DFT results

Ga1 Se2 Ta4 Te6 (Imm2, #44) / r²SCAN+rVV10 / calculated density 8.53 g/cm3 / energy above the convex hull of competing phases -5 meV atom⁻¹ / cohesive energy per atom 4.94 eV atom⁻¹